Compound; Case; Theory; Remark; C 1s core-electron binding energy (CEBE) from the adsorbate-free substrate's vacuum level on a scale anchored to one measured line [eV]
α-cristobalite SiO2(101) with 4.9 single silanols per nm²; "C atom (in C4H10Al; bonded to 3 H and C; 1.5 Å above the adsorbate-free surface's top heavy atom) of the adsorbed product of the step O-H* + AlEt3 → O-AlEt2* + C2H6, coverage 0.61 per nm²"; r2SCAN ΔSCF on r2SCAN+rVV10 geometries; "its lab check passed, but had no case like this; the product may have lower forms"; 289.46